{"compound": "single Cl-for-O substitution in amorphous-phase InGaZnO4", "system": "O site with Ga–O = 1.82 Å and In–O = 2.10, 2.11 Å before defect formation", "method": "HSE", "remark": "a learned potential made the glass; not checked against measurements; one site in one model", "ΔE for filling V_O with ½Cl2 (q = 0 → +1, EF = E_CBM, negative if favorable) [eV]": -2.35, "ΔE for filling V_O with ½Cl2 (q = +2 → +1, EF = E_CBM, negative if favorable) [eV]": -2.61}